Crystal & Space group & Functional & Result \\
\hline
Na7Ga2P5 & P21/m & r2SCAN & Ga 4s electron count per atom (filled states) 1.0; VBM-referenced center of mass of the occupied Ga 4s partial DOS -7.27 eV; Ga 4p electron count per atom (filled states) 2.0; P 3p electron count per atom (filled states) 4.2; VBM-referenced center of mass of the occupied P 3p partial DOS -2.32 eV \\
ZrCu$_{6}$Si$_{2}$ & P4/mmm, No. 123 & r2SCAN & Zr 4d electron count per atom (filled states) 3.3; band center ε_4d − E$_{F}$ of occupied Zr states -2.70 eV; Cu 3d electron count per atom (filled states) 9.7; band center ε_3d − E$_{F}$ of occupied Cu states -3.41 eV; Si 3p electron count per atom (filled states) 3.2; band center ε_3p − E$_{F}$ of occupied Si states -4.39 eV \\
Y$_{2}$CrN$_{3}$ & Immm, No. 71 & r2SCAN & Y 4d electron count per atom (filled states) 1.5; band center ε_4d − E$_{F}$ of occupied Y states -2.76 eV; Cr 3d electron count per atom (filled states) 4.4; band center ε_3d − E$_{F}$ of occupied Cr states -2.74 eV; N 2p electron count per atom (filled states) 4.1; band center ε_2p − E$_{F}$ of occupied N states -2.90 eV \\
α-NaSbS$_{2}$ & - & r2SCAN & Sb 5s electron count per atom (filled states) 1.8; VBM-referenced center of mass of the occupied Sb 5s partial DOS -8.58 eV; Sb 5p electron count per atom (filled states) 2.4; S 3p electron count per atom (filled states) 4.8; VBM-referenced center of mass of the occupied S 3p partial DOS -2.68 eV \\